Formula; Symmetry; Functional; Remark; Result
monoclinic Cs2Na2P2Se6; C2/m, #12; r2SCAN+rVV10 shifted to the HSE06 gap; -; "long-wavelength refractive index 2.09; ε_inf 4.36; RI at 589 nm 2.20; long-wavelength Δn 0.172; 589 nm birefringence 0.208; energy at which direct absorption first reaches 1 per micrometre 3.02 eV"
monoclinic CdNpVO6; C2/c, #15; r2SCAN+U; -; "computed Eg^dir 1.86 eV; computed band-gap energy (incl. SOC) 1.68 eV"
monoclinic Na6Si2S7; C2/c, #15; r2SCAN meta-GGA; -; average volume per atom 22 Å^3/atom
orthorhombic Hf4Zr3In; Immm, #71; r2SCAN meta-GGA; -; average volume per atom 22 Å^3/atom
tetragonal HfTaCu2Si4; P4mm, #99; r2SCAN meta-GGA; -; E_form -0.4 eV atom⁻¹
Ba3Tm2O5F2; I4/mmm; r2SCAN meta-GGA; 4f levels left out; computed band gap Eg 4.3 eV
monoclinic Na4CuPoO6; C2/c, #15; r2SCAN meta-GGA; -; average volume per atom 12 Å^3/atom
trigonal CoSO4; P3121, #152; r2SCAN+U; -; "average Bader volume of Co 11.7 Å^3; average Bader volume of S 3.4 Å^3; average Bader volume of O 16.0 Å^3"
monoclinic Ag2InS3; Cc, #9; r2SCAN meta-GGA; -; average volume per atom 24 Å^3/atom
Sr2MgSbAs; Cmc21; r2SCAN with spin–orbit coupling; -; "spin splitting ΔEVB 21 meV; valence-band spin-splitting coefficient α 0.55 eV Å; CB spin splitting 0.00 meV; spin-splitting coefficient α for conduction electrons 0.09 eV Å"
tetragonal La2Pt4ZnAl3; P-4m2, #115; r2SCAN meta-GGA; -; "width of the hyperbolic frequency range 0.00 eV; average interband ε₂ between 800 and 2500 nm 34"
rhombohedral CsRb2Mo3F12; R-3m, #166; r2SCAN+U; -; "me* (DOS) 8.3 m_e; effective DOS Nc (T = 300 K) 6e+20 cm^-3; spacing of the two lowest conduction bands in the spin channel of the CBM 0.00 eV; energy separation to the opposite-spin conduction band minimum 0.28 eV; mh 7.6 m_e; valence band DOS mass 13 m_e"